Calculated properties

When Mn on Ga's site in zinc-blende GaAs (F-43m) (charge 0, spin 2, about C3v symmetry, nucleus: As with 4 Ga at 2.45 to 2.46 Å, 6.2 Å from the atom with the most spin, mean of 3 alike) is calculated with r²SCAN on HSE06 geometries (remark: the isotropic part lacks core polarization; in a test radical the isotropic part was over 25% off the all-electron value), the A_iso(⁷⁵As) is 2.89 MHz and the axial hyperfine interaction parameter b for ⁷⁵As (where A∥ = a + 2b) is -2.13 MHz.